Computed values

SrSiO3 (space group Pna21), at 600 K
functional: r²SCAN
median free path of the heat carriers: 15 nm
median vg (heat carriers): 2.8 km/s
median phonon scattering time for heat-carrying modes: 4.5 ps

CaLa2Te4 (space group I-42d), temp. 600 K
functional: r2SCAN+rVV10
median free path of the heat carriers: 4.7 nm
median vg (heat carriers): 1.8 km/s
median phonon scattering time for heat-carrying modes: 2.4 ps

GaSe2 (space group P1), at 300 K
functional: r2SCAN+rVV10
median free path of the heat carriers: 34 nm
median vg (heat carriers): 1.9 km/s
median phonon scattering time for heat-carrying modes: 16 ps

Sr3ZnCoO6 (space group C2/c), temp. 600 K
functional: r2SCAN+U
median free path of the heat carriers: 8.8 nm
median vg (heat carriers): 3.3 km/s
median phonon scattering time for heat-carrying modes: 2.5 ps

TmBi2O4I (space group P4/mmm), temp. 600 K
functional: r²SCAN
median free path of the heat carriers: 6.8 nm
median vg (heat carriers): 1.9 km/s
median phonon scattering time for heat-carrying modes: 4.0 ps

Ca2PbAlF9 (space group P-1), temp. 300 K
functional: r2SCAN+rVV10
median free path of the heat carriers: 3.7 nm
median vg (heat carriers): 1.8 km/s
median phonon scattering time for heat-carrying modes: 2.8 ps

HoSF (space group P4/nmm), at 300 K
functional: r²SCAN
median free path of the heat carriers: 23 nm
median vg (heat carriers): 2.7 km/s
median phonon scattering time for heat-carrying modes: 7.2 ps

Ba2ZnAs2 (space group Cmc21), temp. 300 K
functional: r2SCAN+rVV10
median free path of the heat carriers: 16 nm
median vg (heat carriers): 1.5 km/s
median phonon scattering time for heat-carrying modes: 10 ps